Simulation summary

alpha-quartz silicon(IV) oxide (#154), substitutional S on the O site paired with an O vacancy (S_{O}–V_{O}), charge +1, spin 1/2, about C1 symmetry, nucleus: S with 2 Si at 2.10 Å, part of the defect, 2.1 Å from the atom with the most spin | PBEsol on HSE06 geometries (remark: this charge is never the stable one; the sign means little, as η is near 1) | quadrupole coupling eQVzz/h of ³³S: 21.4 MHz
m-hafnium dioxide, substitutional S on the O site paired with substitutional Ti on the Hf site (S_{O}–Ti_{Hf}), charge -1, spin 1/2, on the O site with 3 Hf at a mean 2.08 Å, about C1 symmetry, nucleus: S with 1 Ti at 2.31 Å and 2 Hf at 2.40 to 2.49 Å, part of the defect, 2.31 Å from the atom with the most spin | DD-PBE0 on HSE06 geometries | quadrupole coupling eQVzz/h of ³³S: -4.53 MHz | net spin on the atom (in its Voronoi cell): 0.012 electrons
diamond (carbon), substitutional S atom (S_{C}), charge +1, spin 1/2, about C3v symmetry, nucleus: S with 4 C at 1.69 to 1.82 Å, part of the defect and with the most spin | DD-PBE0 on HSE06 geometries | quadrupole coupling eQVzz/h of ³³S: 18.3 MHz | net spin on the atom (in its Voronoi cell): 0.365 electrons
4H-SiC (P63mc), S on C's site next to a vacancy of Si, 4H polytype, charge -1, spin 1/2, on the hexagonal site of C and the quasi-cubic site of Si, about C1 symmetry, nucleus: S with 3 Si at 2.16 to 2.18 Å, part of the defect, 3.02 Å from the atom with the most spin | PBEsol on HSE06 geometries | quadrupole coupling eQVzz/h of ³³S: 11.8 MHz | net spin on the atom (in its Voronoi cell): 0.020 electrons